First-principles data

formula & space group & system & functional & remark & result \\
\hline
triclinic FeTi$_{2}$O$_{5}$ (iron dititanate) & P$\bar{1}$, triclinic & neutral O vacancy (next to 1 Fe and 3 Ti), 32-atom cell & r2SCAN & - & total spin moment m$_{s}$ of the cell 0.000 Bohr magnetons; maximum local spin moment 3.609 Bohr magnetons \\
rhombohedral PtAg$_{4}$ & R$\bar{3}$m, rhombohedral & Zn replacing Ag (next to 12 Ag), 1 in 28 & PBEsol & - & substitution energy E$_{sub}$ -0.14 eV \\
(100) tetragonal CaAuBi$_{2}$ surface & I4/mmm, tetragonal & 4.7 Å film & r2SCAN & - & surface energy 0.43 J m⁻² \\
orthorhombic La$_{3}$IrO$_{7}$ & Cmcm, orthorhombic & - & PBEsol & - & electronic density of states near the Fermi level (within about 0.4 eV) 0.411 states/eV per atom; spin polarization ratio near the Fermi energy -33.83 %; maximum local spin moment 0.821 Bohr magnetons \\
FeRh3Al2 & P4/mmm & - & PBEsol & - & electronic density of states near the Fermi level (within about 0.4 eV) 0.517 states/eV per atom; spin polarization ratio near the Fermi energy -54.01 %; maximum local spin moment 3.171 Bohr magnetons \\
monoclinic MgCd$_{3}$Hg$_{3}$Te$_{7}$ & Cm, monoclinic & S replacing Te (site 2 of 7), 1 in 21 & N12 & - & calculated gap between the highest occupied and lowest unoccupied levels 0.000 eV \\
orthorhombic AgS$_{2}$ & Fmmm, orthorhombic & freestanding sheet, 1 layer & rVV10 & - & E$_{vac}$ − E$_{VBM}$ 5.69 eV \\
Mn2Al3Si2 & Cm & neutral Si interstitial, 35-atom cell & PBEsol & doubtful: a label or description may not fit the structure that was computed & electronic density of states near the Fermi level (within about 0.4 eV) 0.348 states/eV per atom; total spin moment m$_{s}$ of the cell 0.000 Bohr magnetons; maximum local spin moment 0.000 Bohr magnetons \\
(11$\bar{2}$0) hexagonal Hf$_{4}$GaSnN$_{2}$ surface & P$\bar{6}$m2, hexagonal & 8.0 Å film & r2SCAN+SOC & - & vacuum work function 3.47 eV \\
wurtz-stannite Cu$_{2}$HgSiS$_{4}$ & - & Mn replacing Si, 1 in 4 & PBEsol & - & total spin moment m$_{s}$ of the cell 3 Bohr magnetons; maximum local spin moment 2.837 Bohr magnetons \\
orthorhombic Hf$_{2}$MoC$_{2}$N & Imm2, orthorhombic & - & HSE06 & - & electronic density of states near the Fermi level (within about 0.4 eV) 0.275 states/eV per atom \\
Ir$_{2}$O$_{2}$F$_{3}$ & - & (001) thin film, about 11 Å thick (on the ordered crystal's own axes), with Br for the outermost F & HSE03 & - & maximum local spin moment 0.888 Bohr magnetons \\
tetragonal TiTaCo$_{2}$Al$_{4}$ & P4mm, tetragonal & - & PET-OMat-S (machine-learned potential) & - & cell volume per atom 14.6 A^3/atom \\
rhombohedral W$_{3}$Mo$_{3}$Ru$_{7}$ & R3m, rhombohedral & neutral Mo vacancy (next to 2 Mo and 6 Ru), 52-atom cell & r2SCAN & - & electronic density of states near the Fermi level (within about 0.4 eV) 0.967 states/eV per atom \\
tetragonal Mg$_{2}$ScCu & P4mm, tetragonal & neutral Cu on the Sc site, 32-atom cell, from the pure elements & HSE06 & doubtful: it includes the strain energy of another functional's geometry & ΔE$_{f}$ 0.89 eV \\
cubic TiTaCr$_{4}$ & F$\bar{4}$3m, cubic & neutral Ti on the Cr site, 24-atom cell, from the pure elements & HSE06 & doubtful: it includes the strain energy of another functional's geometry & ΔE$_{f}$ -0.75 eV \\